Simulation summary

ordered CuGa₀.₇₅Al₀.₂₅Te₂ in P4̄, (101) surface plane | r2SCAN+rVV10 | surface formation energy 0.56 J/m2